Calculated properties

1. bare Ru(0001), reaction HfCl4 → HfCl3* + Cl* at a full inhibitor layer of aniline (bound by aniline → C6H6N* + ½ H2; 1.9 per nm²), less one molecule per cell,, 1.57 nm² cell, gas at 10 Pa: transition-state theory on rev-vdW-DF2//r2SCAN+rVV10 (remark: not checked against measurements; with estimated vibrations) activation energy of the reaction from the adsorbed state, from the local Arrhenius slope at 250 °C 0.63 eV, lg(k/s⁻¹) for the reaction starting from the adsorbed state, 250 °C 7.0, log10(k_−1/s⁻¹) for the reverse step at 250 °C 11.1, log10 of the gross forward rate per site in s⁻¹ at 250 °C, not corrected for the reverse reaction 4.1
2. β-Si₃N₄(0001) surface with OH and NH densities of 6.0 and 6.0 nm⁻², respectively, reaction O-H* + SiMe2(NMe2)2 → O-SiMe2(NMe2)* + HNMe2 (SiMe2(NMe2)2 = bis(dimethylamino)dimethylsilane), at a gas pressure of 10 Pa, in a 1.50 nm² simulation cell: transition-state theory on optB88-vdW//r2SCAN+rVV10 (remark: r2SCAN+rVV10 missed its lab check on sticking probabilities; a lower path may exist; the slab has a lower form) activation energy of the reaction from the adsorbed state, from the local Arrhenius slope at 250 °C 0.89 eV, lg(k/s⁻¹) for the reaction starting from the adsorbed state, 250 °C 2.9, log10(k_−1/s⁻¹) for the reverse step at 250 °C -6.7, log10 of the reaction probability at 250 °C -5.0
3. bare W(110), reaction Hf(NMe2)4 → C8H23HfN4* + H* (by C-H scission; Hf(NMe2)4 = tetrakis(dimethylamido)hafnium) at a full inhibitor layer of 1,3-diisopropylimidazol-2-ylidene (bound by IiPr → C9H15N2* + ½ H2; 1.3 per nm²), less one molecule per cell,, 1.48 nm² cell, gas at 10 Pa: transition-state theory on r2SCAN+rVV10 (remark: not checked against measurements; an unconfirmed saddle; with estimated vibrations) activation energy of the reaction from the adsorbed state, from the local Arrhenius slope at 250 °C 0.35 eV, base-10 logarithm of the Arrhenius A factor for reaction from the adsorbed precursor state in s⁻¹ at 250 °C 13.1, lg(k/s⁻¹) for the reaction starting from the adsorbed state, 250 °C 9.8, log10(k_−1/s⁻¹) for the reverse step at 250 °C 0.5, log10 of the reaction probability at 250 °C 0.0
4. bare Mo(110), reaction Hf(NMe2)4 → C8H23HfN4* + H* (by C-H scission; Hf(NMe2)4 = tetrakis(dimethylamido)hafnium) at a full inhibitor layer of acetylacetone (enol) (bound by Hacac → C5H7O2* + ½ H2; 3.3 per nm²), 1.54 nm² cell, gas at 10 Pa: transition-state theory on rev-vdW-DF2//r2SCAN+rVV10 (remark: not checked against measurements; with estimated vibrations) activation energy of the reaction from the adsorbed state, from the local Arrhenius slope at 250 °C 2.15 eV, lg(k/s⁻¹) for the reaction starting from the adsorbed state, 250 °C -11.6, log10 of the reaction probability at 250 °C -25.7
5. amorphous HfO₂ film surface with an areal OH density of 6.7/nm², reaction O-H* + HfCl4 → O-HfCl3* + HCl at a full inhibitor layer of butylphosphonic acid (bound by BuPO3H2 + OH* → PC4H10O3* + H2O; 3.3 per nm²), less one molecule per cell,, at a gas pressure of 10 Pa, in a 1.19 nm² simulation cell: transition-state theory on ωB97M-V//r2SCAN+rVV10 (remark: not checked against measurements; an unconfirmed saddle; one patch of a glass that a learned potential made; with estimated vibrations) activation energy of the reaction from the adsorbed state, from the local Arrhenius slope at 250 °C 0.19 eV, lg(k/s⁻¹) for the reaction starting from the adsorbed state, 250 °C 11.3, log10 of the reaction probability at 250 °C 0.0
6. methylated a-SiO₂ (SiOCH model) with 2.8 Si-CH₃ and 1.4 OH per nm², reaction O-H* + SiH3Cl → O-SiH3* + HCl, at a gas pressure of 10 Pa, in a 1.45 nm² simulation cell: transition-state theory on r2SCAN+rVV10 (remark: this method missed its lab check on sticking probabilities; one patch of a glass that a learned potential made; the slab may have a lower form) activation energy of the reaction from the adsorbed state, from the local Arrhenius slope at 250 °C 1.00 eV, base-10 logarithm of the Arrhenius A factor for reaction from the adsorbed precursor state in s⁻¹ at 250 °C 11.5, lg(k/s⁻¹) for the reaction starting from the adsorbed state, 250 °C 1.8, log10(k_−1/s⁻¹) for the reverse step at 250 °C 0.9, log10 of the reaction probability at 250 °C -10.4
7. clean TiN (100) facet, reaction Mo(NtBu)2(NMe2)2 → Mo(NtBu)2(NMe2)* + NMe2* (Mo(NtBu)2(NMe2)2 = bis(tert-butylimido)bis(dimethylamido)molybdenum) at a full inhibitor layer of bis(dimethylamino)dimethylsilane (bound by SiMe2(NMe2)2 → SiC4H12N* + C2H6N*; 1.1 per nm²), at a gas pressure of 10 Pa, in a 1.78 nm² simulation cell: transition-state theory on r2SCAN+rVV10 (remark: not checked against measurements; with estimated vibrations) activation energy of the reaction from the adsorbed state, from the local Arrhenius slope at 250 °C 1.38 eV, base-10 logarithm of the Arrhenius A factor for reaction from the adsorbed precursor state in s⁻¹ at 250 °C 8.6, lg(k/s⁻¹) for the reaction starting from the adsorbed state, 250 °C -4.7, log10 of the gross forward rate per site in s⁻¹ at 250 °C, not corrected for the reverse reaction -12.8
8. amorphous Al2O3 with 7.2 OH per nm², reaction [C4H10O3P]* + Ru(tmm)(CO)3 → [C4H10O3P]Ru(tmm)(CO)2* + CO (Ru(tmm)(CO)3 = tricarbonyl(trimethylenemethane)ruthenium) at a full inhibitor layer of butylphosphonic acid (bound by BuPO3H2 + OH* → PC4H10O3* + H2O; 5.4 per nm²), 1.11 nm² cell, gas at 10 Pa: transition-state theory on rev-vdW-DF2//r2SCAN+rVV10 (remark: not checked against measurements; from a constrained structure, not a true saddle; one patch of a glass that a learned potential made; the reference layer relaxed to a lower form; the slab has a lower form; with estimated vibrations) activation energy of the reaction from the adsorbed state, from the local Arrhenius slope at 250 °C 3.91 eV, lg(k/s⁻¹) for the reaction starting from the adsorbed state, 250 °C -25.7, log10 of the reaction probability at 250 °C -39.6
9. hydroxylated m-ZrO₂(-111) with 4.5 bridging OH/nm², reaction [C4H10O3P]H* + MoO2Cl2 → [C4H10O3P]MoO2Cl* + HCl at a full inhibitor layer of butylphosphonic acid (bound by BuPO3H2 + OH* → PC4H10O3* + H2O; 4.5 per nm²), at a gas pressure of 10 Pa, in a 1.33 nm² simulation cell: transition-state theory on ωB97M-V//r2SCAN+rVV10 (remark: not checked against measurements; an unconfirmed saddle; the reference layer relaxed to a lower form; with estimated vibrations) activation energy of the reaction from the adsorbed state, from the local Arrhenius slope at 400 °C 0.69 eV, lg(k/s⁻¹) for the reaction starting from the adsorbed state, 400 °C 7.3, log10 of the reaction probability at 400 °C -6.0
10. clean Cu(111) surface, reaction [C4H9S]* + HfCl4 → Cl* + [C4H9S]HfCl3 at a full inhibitor layer of butanethiol (bound by BuSH → C4H9S* + ½ H2; 6.1 per nm²), less one molecule per cell,, at a gas pressure of 10 Pa, in a 1.48 nm² simulation cell: transition-state theory on r2SCAN+rVV10 (remark: not checked against measurements; from a constrained structure, not a true saddle; the products lie above the transition state; the top may be a constrained point on the way into the layer; with estimated vibrations) activation energy of the reaction from the adsorbed state, from the local Arrhenius slope at 250 °C 0.91 eV, base-10 logarithm of the Arrhenius A factor for reaction from the adsorbed precursor state in s⁻¹ at 250 °C 12.1, lg(k/s⁻¹) for the reaction starting from the adsorbed state, 250 °C 3.3, log10 of the reaction probability at 250 °C -9.3
11. 2×1-reconstructed Si(100) with both atoms of each dimer terminated by one H apiece, reaction Si-H* + HfCl4 → Si-Cl* + HfHCl3, at a gas pressure of 10 Pa, in a 1.18 nm² simulation cell: transition-state theory on rev-vdW-DF2//r2SCAN+rVV10 (remark: this method missed its lab check on sticking probabilities) activation energy of the reaction from the adsorbed state, from the local Arrhenius slope at 250 °C 1.09 eV, lg(k/s⁻¹) for the reaction starting from the adsorbed state, 250 °C 1.5, log10(k_−1/s⁻¹) for the reverse step at 250 °C 10.7, log10 of the reaction probability at 250 °C -11.7
12. amorphous TiO₂ with 4.1 OH sites per square nanometer on which Ru(dmbd)(CO)₃ has released CO to leave adsorbed Ru(dmbd)(CO)₂, reaction Ru(dmbd)(CO)2* + H2 → Ru(dmbd)(CO)2(H2) (which leaves the surface), at a gas pressure of 10 Pa, in a 1.46 nm² simulation cell: transition-state theory on optB88-vdW//r2SCAN+rVV10 (remark: not checked against measurements; one patch of a glass that a learned potential made) activation energy of the reaction from the adsorbed state, from the local Arrhenius slope at 250 °C 0.59 eV, lg(k/s⁻¹) for the reaction starting from the adsorbed state, 250 °C 7.2, log10(k_−1/s⁻¹) for the reverse step at 250 °C 9.8, Arrhenius-form activation energy for release of the gaseous product from the surface at 250 °C 0.79 eV, 250 °C desorption rate constant of the gaseous product, as log10(k/s⁻¹) 10.3, log10 of the reaction probability at 250 °C -5.0